Computed values

- AlB$_2$N$_2$P in I$\bar{4}$m2, #119, -2.4% biaxial strain in the (001) plane: DFT-LDA conduction-band effective mass 0.31 mₑ
- β-CSi, at 5 GPa: DFT (PBE) conduction-band effective mass 0.29 mₑ [measured: CSi (zincblende, F-43m) at ambient pressure: electron mass 0.31 m_e]
- CNNaO in R3m, #160, +1.5% biaxial strain in the (0001) plane, other dimensions held: DFT (PBEsol) conduction-band effective mass 0.65 mₑ
- B1 MgO, +1.6% uniaxial strain along [001], other dimensions held: PBE+D3 conduction-band effective mass 0.35 mₑ